RuSi in Pm-3m, Pt migration by the interstitial mechanism / RPBE on r2SCAN geometries (remark: not checked against measurements) / migration barrier (in all three dimensions) 0.50 eV / solution energy at the highest saddle (against bulk Pt) 7.57 eV / energy of the true interstitial above the lowest form, where it takes a host atom's site 0.29 eV / migration barrier as a true interstitial, never resting on a host atom's site 0.21 eV
a-SiO2 with 4.1 OH/nm², reaction O-H* + O-SbCl2* → (O)2SbCl* + HCl (later ligand exchange; following O-H* + SbCl3 → O-SbCl2* + HCl; the grafted Sb is bonded to one O of the surface), surface supercell of 1.45 nm² / rev-vdW-DF2//r2SCAN+rVV10 (remark: r2SCAN+rVV10 missed its lab check on barriers; one patch of a glass that a learned potential made) / activation barrier (largest rise from a minimum to a saddle) 0.83 eV / reverse barrier (largest rise from a minimum to a saddle) 0.44 eV